DFT results

Compound, Symmetry, System, Functional, Result
KMnZrF7, Cmcm, -, r2SCAN+U, E_f -3.58 eV per atom
ClOF3, P212121, -, r2SCAN+rVV10, calculated minimum direct band gap 4.29 eV
CaCu2F7, C2/c, element: Cu, PBEsol+U+V (U and V by linear response), maximum local magnetic moment (PBEsol+U+V) 1.11 μ_B
Rb6Ag2OS, Fm-3m, -, HSE06 hybrid DFT, calculated minimum direct band gap 1.59 eV; density 3.02 g/cm³; decomposition energy (negative if stable) 95 meV atom⁻¹
ZrNi4B, P6/mmm, -, r2SCAN meta-GGA, mismatch between the occupied Ni d states and those of Pd 0.23 eV
CaHgSn, P63/mmc, -, r2SCAN+rVV10, E_f -0.55 eV per atom
CeCrFeB6, Imm2, spin-unpolarized, r2SCAN meta-GGA, B0 251 GPa
H3PO2, Cmc21, -, r2SCAN+rVV10, cell volume per atom 13.4 Å3/atom
Li2ScGe, Fm-3m, -, DFT (PBE), cell volume per atom 15.4 Å3/atom
Be3SiB2, I-42d, -, HSE06 hybrid DFT, calculated band-gap energy 0.47 eV
beta-V2N, P-31m, -, r2SCAN meta-GGA, net magnetic moment μ 0.00 Bohr magnetons per atom
eldfellite-type NaV(SO4)2, -, -, r2SCAN+U, E_f -1.93 eV per atom